* Sn₂AlLiO₆ (space group R3): PBEsol orientationally averaged electronic relative permittivity ε_r,∞ 4.157, direction-averaged n(0) 2.039, birefringence Δn (n_e − n_o) -0.011
* AlScCuAgS₄ (space group I4̄): r2SCAN+D3(BJ) orientationally averaged electronic relative permittivity ε_r,∞ 6.416, direction-averaged n(0) 2.533
* InAgMg₂Se₄ (space group I4̄2m), -0.75% biaxial strain in the (100) plane: PBEsol (remark: doubtful) orientationally averaged electronic relative permittivity ε_r,∞ 6.708, direction-averaged n(0) 2.590
* ordered Ba₀.₅Sr₁.₅GeSe₄ (space group Pm): r2SCAN orientationally averaged electronic relative permittivity ε_r,∞ 5.388, direction-averaged n(0) 2.321